1. underdense amorphous InGaZnO4 of density 5.24 g/cm³, O atom (bonded to 1 In and 2 Zn at 1.90 to 2.01 Å), sample 6, generated by quenching, no defect introduced: LAK on r2SCAN geometries (remark: such values missed their lab check; a learned potential made the glass) nuclear quadrupole coupling constant C_Q of ¹⁷O 5.21 MHz